Computed values

r2SCAN+rVV10 gives C24H12Br2F8N6O2 [P-1] a magnitude of C_Q(Br) of 635 MHz and a frequency of the uppermost Br NQR line of 318 MHz. r²SCAN gives ZrTi2Sb [Cmcm, orthorhombic] a magnitude of C_Q(Sb) of 19.0 MHz and a frequency of the uppermost Sb NQR line of 5.71 MHz. r2SCAN+rVV10 predicts that RbNaTl2Cl8 [I-4, tetragonal] has a magnitude of C_Q(Na) of 0.440 MHz and a frequency of the uppermost Na NQR line of 0.220 MHz. r²SCAN predicts that Pd2Pt5Zn2 [C2/m, monoclinic] has a magnitude of C_Q(Zn) of 5.26 MHz and a frequency of the uppermost Zn NQR line of 1.47 MHz. r2SCAN+rVV10 gives Cs2Sc2USe6 [C2/m, monoclinic] a magnitude of C_Q(Sc) of 1.05 MHz and a frequency of the uppermost Sc NQR line of 0.224 MHz. r²SCAN gives KCu2(SO4)2(OH)2 [C2/m] a magnitude of C_Q(Cu) of 93.2 MHz, a frequency of the uppermost Cu NQR line of 46.6 MHz, a principal EFG component V_zz at the H site of 3.83 ×10²¹ V/m², an EFG asymmetry (H) of 0.09, a magnitude of C_Q(H) of 0.265 MHz and a frequency of the uppermost H NQR line of 0.204 MHz. r²SCAN predicts that Sc2InAl2 [Cmmm, orthorhombic] has a magnitude of C_Q(In) of 213 MHz, a frequency of the uppermost In NQR line of 34.6 MHz, a principal EFG component V_zz at the Al site of 1.38 ×10²¹ V/m², an EFG asymmetry (Al) of 0.68, a magnitude of C_Q(Al) of 4.88 MHz and a frequency of the uppermost Al NQR line of 1.36 MHz. r2SCAN+rVV10 gives KMgInCl4 [P21/m, monoclinic] a magnitude of C_Q(Mg) of 2.47 MHz, a frequency of the uppermost Mg NQR line of 0.678 MHz, a principal EFG component V_zz at the In site of -1.63 ×10²¹ V/m², an EFG asymmetry (In) of 0.64, a magnitude of C_Q(In) of 30.5 MHz and a frequency of the uppermost In NQR line of 4.91 MHz.